Computed values

1. Ge1 N8 Si4 Sn1 (space group Pm), +2.4% [100] uniaxial strain: DFT-PBE E_strained − E_unstrained 3.991 meV per atom, uniaxial tensile stress (negative in compression) 4.639 GPa
2. Cs1 Hf2 In1 O6 (space group P4/mmm), P = 9 GPa: MACE-MPA-0 (machine-learned potential) (remark: without LO-TO splitting) highest phonon wavenumber at q = 0 (without LO–TO splitting) 795 cm-1